r2SCAN+rVV10//rev-vdW-DF2 predicts that the bond-breaking step RuOF4* → RuF4* + O* on oxygen-precovered ruthenium (0001), 9.8 O nm⁻² (1.02 nm² cell) (remark: the same calculation in rev-vdW-DF2 missed its lab check on clean surfaces' barriers) has an energy of the transition state relative to the gas-phase reactant of -2.29 eV and an energy of the transition state less that on the clean surface, both relative to the gas of 3.09 eV. RPBE//rev-vdW-DF2 gives the reaction HCHO* → CH2* + O* on Mo(110) precovered with 1.7 C6H6 per nm² (1.75 nm² cell) (remark: any barrier to entering the layer is left out) an energy of the transition state relative to the gas-phase reactant of -0.90 eV.